{"compound": "ordered Sr0.25Ca0.75O", "space_group": "Pm-3m", "method": "WC", "remark": "doubtful: it includes the strain energy of another functional's geometry", "mixing energy relative to SrO and CaO in the Fm-3m structure [meV/atom]": 41.37}